First-principles data

* α-cristobalite SiO₂(101) (4.9 single silanols/nm²), ordered monolayer of the aminosilane C22H49NSi (O-H* + R-SiMe2(NMe2) → O-SiMe2R* + HNMe2, R = octadecyl), 2.45 molecules per nm², 2 per cell: BEEF-vdW on rev-vdW-DF2 geometries (remark: this kind of calculation missed its lab check; such changes were mostly too negative) change in work function on coating (the step in the vacuum level, with no band bending) -0.64 eV
* ZnGaInO₄ (P2/m, monoclinic), N-on-O substitution paired with a Si-on-Ga substitution, Ga and Zn ordered in rows, charge +2, on the O site with 2 Ga at 1.90 Å and 2 Zn at 1.99 to 2.34 Å: r²SCAN Bader charge of In (one atom 4.1 Å from the defect's centre) 1.90 e, Bader charge of O (one atom 4.8 Å from the defect's centre) -1.26 e
* clean Si(001)-(2×1) surface, gain peak (mostly the Si-H stretch of SiH bonded to three Si) in the infrared difference spectrum (after less before, reacting groups only, field normal to the surface, 20 cm-1 line width) of the step SiH4(g) → SiH3* + H* (at the two atoms of one dimer (bare Si and bare Si)), 2.4 nm² cell: r²SCAN+rVV10 (remark: not checked against measurements; this method's intensities are noisy on Si and Ge, and weak ones by twofold or more; the product may have lower forms) infrared intensity gained (per cell, as that of one line of the same height) 9.3 km/mol
* baddeleyite-type HfO₂, Ni-on-Hf substitution, charge +2, spin 1, about C1 symmetry: HSE (remark: a lower, rearranged state exists) net spin on all the Hf atoms -0.06 electrons, net spin on all the Ni atoms -0.05 electrons, net spin on all the O atoms 2.10 electrons
* reaction Ru(dmpd)2* + O* → Ru(CH3C(CH)CHC(CH2)CH3)(dmpd)* + OH* on Ru(10-15), dmpd: 2,4-dimethylpentadienyl: harmonic transition-state theory on RPBE//rev-vdW-DF2 (remark: a much lower path may exist) log10 of the forward rate constant in s⁻¹ (200 °C, per site at unit coverages) -3.2, log10 of the forward rate constant in s⁻¹ (300 °C, per site at unit coverages) -0.5, log10 of the forward rate constant in s⁻¹ (400 °C, per site at unit coverages) 1.4, log10 of the backward rate constant in s⁻¹ (300 °C, per site at unit coverages) -11.4